{"formula": "OH-covered bixbyite In2O3(111), bridging OH site density 3.4 per nm²", "case": "reaction O-H* + HfCl4 → O-HfCl3* + HCl (first ligand exchange), 1.78 nm² supercell", "xc": "r²SCAN+rVV10", "remark": "the saddle may be that of another motion", "Bader charge of the reacting H atom at the transition state [e]": 0.34, "Bader charge of the reacting Hf atom at the transition state [e]": 2.48, "Bader charge of the reacting Cl atom at the transition state [e]": -0.32}
{"formula": "Ga-doped layered hexagonal Al0.67Sc0.33N (16.7% of cation sites, layers held flat)", "case": "on a wurtzite-phase (0001) template at -2% epitaxial strain, single quasirandom Al24Sc16Ga8N48 supercell", "xc": "r²SCAN+rVV10", "remark": "not checked against measurements", "relative energy (wurtzite film = 0) [meV per formula unit]": 410.9}
{"formula": "sapphire (alumina)", "case": "substitutional Mo on the Al site (MoAl), charge state +3", "xc": "r2SCAN", "average Bader charge of 3 O atoms 1.8 Å from the defect center [e]": -1.27, "average Bader charge of 3 O atoms 2.0 Å from the defect center [e]": -1.46, "Bader charge on a single Al atom at 2.8 Å from the defect centre [e]": 2.50, "average Bader charge of 3 Al atoms 2.9 Å from the defect center [e]": 2.51, "average Bader charge of 3 O atoms 3.2 Å from the defect center [e]": -1.67, "average Bader charge of 2 Al atoms 3.3 Å from the defect center [e]": 2.51}
{"formula": "amorphous In-Ga-Zn-O (In:Ga:Zn = 1:2:1)", "case": "O atom (bonded to 1 In and 2 Ga; 3.27 Å from the defect) at an O vacancy (charge 0; the missing O was bonded to 2 Ga and 1 Zn; nearest metals Zn at 1.6 Å, Ga at 1.6 Å, Ga at 1.6 Å, Ga at 3.1 Å and Ga at 3.3 Å)", "xc": "HSE06 on r²SCAN geometries", "remark": "such values missed their lab check; a learned potential made the glass", "NQCC C_Q for ¹⁷O [MHz]": 4.48}